DFT results

low-density amorphous InGaZnO4 (5.24 g/cm³), O atom (bonded to 1 In and 2 Zn; to 2 In and 2 Zn without the defect; 3.22 Å from the defect) at an O vacancy (charge 0; the missing O was bonded to 3 In and 1 Zn; nearest metals In at 1.5 Å, In at 2.0 Å, Zn at 2.8 Å, In at 2.8 Å and In at 3.3 Å) / r²SCAN (remark: such values missed their lab check; a learned potential made the glass) / quadrupole coupling C_Q of ¹⁷O 4.60 MHz / field-gradient asymmetry η 0.27
amorphous oxide with a metal composition of In:Ga:Zn = 1:1:2, O atom (bonded to 2 In, 1 Ga and 1 Zn at 1.85 to 2.30 Å), quenched structure 1, no defects / r²SCAN (remark: such values missed their lab check; a learned potential made the glass) / quadrupole coupling C_Q of ¹⁷O 2.79 MHz / field-gradient asymmetry η 0.60
amorphous oxide with a metal composition of In:Ga:Zn = 1:1:4, O atom (bonded to 1 Ga and 3 Zn; 3.53 Å from the defect) at an O vacancy (charge 0; the missing O was bonded to 4 Zn; nearest metals Zn at 1.7 Å, Zn at 1.8 Å, Zn at 2.0 Å, Zn at 2.1 Å and Zn at 2.8 Å) / LAK on r2SCAN geometries (remark: such values missed their lab check; a learned potential made the glass) / quadrupole coupling C_Q of ¹⁷O 1.78 MHz
amorphous oxide with a metal composition of In:Ga:Zn = 5:1:6, O atom (bonded to 2 In and 2 Zn; 2.89 Å from the defect) at interstitial H (charge -1; as a hydroxyl; nearest metals Zn at 2.4 Å, Zn at 2.5 Å, In at 2.7 Å, Zn at 2.9 Å and Zn at 3.3 Å) / r²SCAN (remark: such values missed their lab check; a learned potential made the glass; it may ionize in a larger cell; metals trap two of the electrons, and in HSE06 such forms are almost never as stable as charge +1; the sign means little, as η is near 1) / quadrupole coupling C_Q of ¹⁷O -1.85 MHz / field-gradient asymmetry η 0.98
amorphous In2O3, O atom (bonded to 4 In; 3.51 Å from the defect) at interstitial H (charge -1; as H on metal; nearest metals In at 1.8 Å, In at 2.2 Å, In at 2.8 Å, In at 3.4 Å and In at 3.5 Å) / r²SCAN (remark: such values missed their lab check; a learned potential made the glass; usually not the lowest form at this charge) / quadrupole coupling C_Q of ¹⁷O 3.38 MHz / field-gradient asymmetry η 0.64
amorphous oxide with a metal composition of In:Ga:Zn = 4:2:3, O atom (bonded to 2 In and 2 Zn at 1.93 to 2.20 Å), quenched structure 6, no defects / HSE06 on r2SCAN geometries (remark: such values missed their lab check; a learned potential made the glass) / quadrupole coupling C_Q of ¹⁷O -1.23 MHz
amorphous oxide with a metal composition of In:Ga:Zn = 2:1:2, O atom (bonded to 3 In and 1 Zn; 3.10 Å from the defect) at an O vacancy holding one H (charge +1; as H on metal; the missing O was bonded to 3 In; nearest metals In at 2.1 Å, In at 2.1 Å, In at 2.6 Å, In at 3.3 Å and Zn at 3.5 Å) / LAK on r2SCAN geometries (remark: such values missed their lab check; a learned potential made the glass) / quadrupole coupling C_Q of ¹⁷O 1.80 MHz
amorphous oxide with a metal composition of In:Ga:Zn = 2:1:1, O atom (bonded to 3 In and 1 Ga; 2.67 Å from the defect) at interstitial H (charge -1; as a hydroxyl; nearest metals In at 2.6 Å, Zn at 2.6 Å, In at 2.6 Å, In at 2.6 Å and Zn at 2.7 Å) / HSE06 on r2SCAN geometries (remark: such values missed their lab check; a learned potential made the glass; it may ionize in a larger cell; metals trap two of the electrons, and in HSE06 such forms are almost never as stable as charge +1) / quadrupole coupling C_Q of ¹⁷O 3.16 MHz
amorphous oxide with a metal composition of In:Ga:Zn = 5:1:3, O atom (bonded to 1 In, 1 Ga and 1 Zn at 1.83 to 1.99 Å), quenched structure 3, no defects / HSE06 on r2SCAN geometries (remark: such values missed their lab check; a learned potential made the glass) / quadrupole coupling C_Q of ¹⁷O 5.25 MHz
In-Ga-O in the amorphous phase (In:Ga at. ratio 1:1), O atom (bonded to 2 In and 1 Ga; 2.89 Å from the defect) at interstitial H (charge -1; as H on metal; nearest metals In at 1.7 Å, In at 2.0 Å, Ga at 3.2 Å, Ga at 3.5 Å and In at 3.5 Å) / HSE06 on r2SCAN geometries (remark: such values missed their lab check; a learned potential made the glass; usually not the lowest form at this charge; includes a lasting rearrangement of the glass) / quadrupole coupling C_Q of ¹⁷O 3.34 MHz
amorphous oxide with a metal composition of In:Ga:Zn = 1:3:6, O atom (bonded to 1 Ga and 3 Zn; to 1 Ga and 4 Zn without the defect; 2.71 Å from the defect) at interstitial H (charge -1; as H on metal; nearest metals Zn at 1.6 Å, Zn at 1.7 Å, Ga at 2.3 Å, Zn at 2.9 Å and Zn at 3.0 Å) / r²SCAN (remark: such values missed their lab check; a learned potential made the glass; usually not the lowest form at this charge) / quadrupole coupling C_Q of ¹⁷O -3.40 MHz / field-gradient asymmetry η 0.35
In-Ga-O in the amorphous phase (In:Ga at. ratio 1:5), O atom (bonded to 2 In and 1 Ga at 1.82 to 2.14 Å), quenched structure 1, no defects / LAK on r2SCAN geometries (remark: such values missed their lab check; a learned potential made the glass) / quadrupole coupling C_Q of ¹⁷O 2.93 MHz
amorphous oxide with a metal composition of In:Ga:Zn = 3:1:1, O atom (bonded to 2 In and 2 Ga at 1.83 to 2.38 Å), quenched structure 1, no defects / r2SCAN with semicore states (remark: such values missed their lab check; a learned potential made the glass) / quadrupole coupling C_Q of ¹⁷O 2.04 MHz
amorphous In-Ga-Zn oxide (In:Ga:Zn = 2:3:1), O atom (bonded to 1 In, 1 Ga and 1 Zn; 2.84 Å from the defect) at interstitial H (charge -1; as H on metal; nearest metals Zn at 1.6 Å, Ga at 1.9 Å, Zn at 2.3 Å, Ga at 2.8 Å and Ga at 3.0 Å) / LAK on r2SCAN geometries (remark: such values missed their lab check; a learned potential made the glass; usually not the lowest form at this charge) / quadrupole coupling C_Q of ¹⁷O 3.96 MHz
amorphous In-Ga-Zn oxide (In:Ga:Zn = 1:4:1), O atom (bonded to 2 Ga and 1 Zn; to 1 In, 1 Ga and 2 Zn without the defect; 3.48 Å from the defect) at an O vacancy (charge +2; the missing O was bonded to 1 In and 2 Ga; nearest metals Ga at 2.6 Å, In at 2.7 Å, Ga at 3.1 Å, Ga at 3.3 Å and Zn at 3.4 Å) / LAK on r2SCAN geometries (remark: such values missed their lab check; a learned potential made the glass; includes a lasting rearrangement of the glass) / quadrupole coupling C_Q of ¹⁷O -5.46 MHz
In-Ga-O in the amorphous phase (In:Ga at. ratio 1:2), O atom (bonded to 3 Ga; 2.78 Å from the defect) at an O vacancy (charge +2; the missing O was bonded to 2 In and 1 Ga; nearest metals Ga at 2.1 Å, In at 2.4 Å, In at 2.7 Å, Ga at 3.0 Å and Ga at 3.4 Å) / r²SCAN (remark: such values missed their lab check; a learned potential made the glass) / quadrupole coupling C_Q of ¹⁷O 6.05 MHz / field-gradient asymmetry η 0.20